Calculated properties

Compound, System, Theory, Remark, "E(+4/+3) − E_V, with E_V of amorphous InGaZnO4 [eV]"
an O vacancy with added N near the interface of amorphous SiO2 on amorphous InGaZnO4, 1.2 Å into the amorphous InGaZnO4 from interface 2, HSE06, one site in one model; one charge is only metastable; the defect moves or rebonds away from this site; includes a wider rearrangement of the stack; an unsure charge correction; its depth differs with its charge; this method missed its lab check, 5.01